Computed values

Within r²SCAN, Li6O4 [P2/m] is found to have a volume of 8.3 Å³/atom.
TiInO3 [P-1] was studied in r2SCAN+U, where its volume equals 11.8 Å³/atom.
YSc4N5 [P4/nmm] was studied in r²SCAN, where its volume equals 12.1 Å³/atom.
Within r2SCAN+rVV10, Si3As2Se3 [P2/c] is found to have a volume of 24.8 Å³/atom.
Within r²SCAN, Al5PdRh3Fe [P4mm] is found to have a volume of 13.1 Å³/atom.
AlGe2N3 [Pnma] was studied in r²SCAN, where its volume equals 12.5 Å³/atom.
Within r2SCAN+rVV10, TaInF8 [P21/c] is found to have a volume of 14.1 Å³/atom.
Li3Bi (lithium bismuthide) [P63/mmc] was studied in r2SCAN+rVV10, where its volume equals 20.8 Å³/atom.
Within r2SCANh, Al5Ag2Li3S10 [Pna21] is found to have a volume of 20.4 Å³/atom.
Mo2Nb10Sb4H [P-4m2] was studied in r²SCAN, where its volume equals 17.1 Å³/atom.
CrVTi5Sb [Pmm2] was studied in r²SCAN, where its volume equals 16.8 Å³/atom.
BiAg2GeO5 [Pbca] was studied in r2SCAN+rVV10, where its volume equals 14.8 Å³/atom.
Ba3Mo2As4 [Cmcm] was studied in r²SCAN, where its volume equals 29.1 Å³/atom.
Within r²SCAN, Co13Lu3B2 [Cmmm] is found to have a volume of 12.5 Å³/atom.
Within r2SCAN+rVV10, Sn2ZnSiO5 [I4mm] is found to have a volume of 12.8 Å³/atom.
Within r2SCAN+U, ZrRhMnO5 [Cc] is found to have a volume of 11.2 Å³/atom.